[ωB97M-V/SMD//B3LYP-D4 with no outer waters] aqueous [Ru(HCO3)(OH)(H2O)4]⁺ ion, octahedral, doublet, ligand bound by 1 O, protonated at O; ligand, in any protonation state: carbonate: Wiberg index of the ruthenium–oxygen bond to the ligand = 0.44, Ru–OH Wiberg bond index = 0.77, lowest Ru–H2O bond order (Wiberg) = 0.27, max. WBI(Ru–OH2) = 0.34